Compound; Space group; Case; Method; Remark; Work function Φ [eV]
ordered W0.5Mo0.5; -; film, in (100) orientation,, thickness of about 8 Å, with substitution of the outermost Mo by Nb; DFT (PBE); -; 3.93
NbWS2Se2; Cm; nanosheet, thickness of 2 layers; PBE+D3(BJ); doubtful; 5.81